Calculated properties

compound & space group & theory & remark & result \\
\hline
BaAu3Bi & C2/m & r2SCAN+rVV10 & - & permittivity at 633 nm (ε1) -4.3; permittivity at 633 nm (ε2) 16 \\
Rb$_{2}$Cu$_{2}$AuBr$_{6}$ & #12 & r2SCAN+rVV10 & - & volume 30 Å³ per atom \\
CuAl$_{2}$Te$_{3}$I & #8 & r2SCAN+rVV10 & - & electrons per atom (filled shells, Cu 3d) 9.9; band centre from the valence band top (filled shells, Cu 3d) -1.94 eV; electrons per atom (filled shells, Al 3p) 1.8; electrons per atom (filled shells, Te 5s) 1.7; band centre from the valence band top (filled shells, Te 5s) -11.68 eV; electrons per atom (filled shells, Te 5p) 4.5 \\
NaTlCaF$_{6}$ & #102 & DFT (r2SCAN) & - & energy above hull 40 meV/atom; cohesive energy 4.13 eV/atom; density 4.55 g/cm³; formation energy with spin-orbit coupling -2.949 eV/atom \\
V$_{2}$W$_{3}$Mo$_{3}$ & #71 & DFT (r2SCAN) & metallic, and in good metals electrons carry most of the heat & bulk over shear modulus 2.33; longitudinal sound speed 5.74 km/s; transverse sound speed 3.00 km/s; mean sound speed 3.36 km/s; Debye temperature 404 K; minimum lattice thermal conductivity 1.1 W/(m K) \\
SrCaLa$_{2}$Co & #123 & DFT (r2SCAN) & - & permittivity at 633 nm (ε1) -3.9; permittivity at 633 nm (ε2) 16 \\
AgBrCl & Cm & r2SCAN+rVV10 & - & net magnetic moment 0.0 μB per atom \\
ScZnInSn & Pmmm & DFT (r2SCAN) & - & volume 21 Å³ per atom \\
Ca$_{2}$Cu$_{4}$In$_{3}$ & #64 & DFT (r2SCAN) & - & mean Bader basin volume (Ca) 14.4 Å³; mean Bader basin volume (Cu) 18.6 Å³; mean Bader basin volume (In) 24.5 Å³ \\
Y$_{8}$Ge$_{3}$PS$_{4}$ & #166 & DFT (r2SCAN) & - & shear modulus 54.8 GPa; Young's modulus 134 GPa; Poisson ratio 0.22; density 4.86 g/cm³; hydrostatic bulk modulus 79.3 GPa; universal anisotropy index 0.36 \\
Rb3PaU2O9 & P-3m1 & DFT (r2SCAN) & - & electron density of states mass 17 m_e; effective density of conduction states at 300 K 1.7e+21 per cm³; distance to the next conduction band of its spin 0.00 eV; hole density of states mass 37 m_e; effective density of valence states at 300 K 5.7e+21 per cm³; distance to the next valence band of its spin 1.59 eV \\
Eu$_{2}$AuGe$_{3}$ & #69 & DFT (r2SCAN) & - & interband ε2 (3 eV) 11; interband ε2 (5 eV) 7.7 \\
Sr$_{2}$BiTaO$_{6}$ & #99 & r2SCAN shifted to the HSE06 gap+SOC & - & refractive index at 589 nm (across c) 2.19; refractive index at 589 nm (along c) 2.83 \\
Cs2PbIBrCl2 & I4mm & hybrid DFT (HSE06) & - & theoretical least direct gap 3.18 eV; theoretical band gap with spin-orbit coupling 2.28 eV; theoretical least direct gap with spin-orbit coupling 2.28 eV \\
Ag$_{5}$SbO$_{4}$ & #12 & DFT (r2SCAN) & - & states at the Fermi level per eV per atom of its element (Ag 4d) 0.037; states at the Fermi level per eV per atom of its element (Sb 5s) 0.003; states at the Fermi level per eV per atom of its element (Sb 5p) 0.012; states at the Fermi level per eV per atom of its element (O 2p) 0.078 \\
ZrCo$_{4}$In & #216 & DFT (r2SCAN) & - & states at the Fermi level 1.37 per eV per atom \\